DFT results

Substitutional Mg on the Na site (Mg_Na) in NaLi3SiO4 (I4_1/a, No. 88) (at the chemical potential limit most favorable to the defect) was studied in r2SCAN with HSE06 band edges (remark: further charges may be stable), where its formation energy for EF in the middle of the band gap equals 0.21 eV.

An Y interstitial (Y_i) in YSc5N6 (C2/m, No. 12) was studied in r2SCAN with HSE06 band edges (remark: further charges may be stable), where its trap level Et − Ev (+3/+2) equals 0.95 eV, its trap depth Ec − Et (+3/+2) equals 0.01 eV, its trap level Et − Ev (+2/+1) equals 0.95 eV, its trap depth Ec − Et (+2/+1) equals 0.00 eV, its trap level Et − Ev (+1/0) equals 0.95 eV and its trap depth Ec − Et (+1/0) equals 0.00 eV.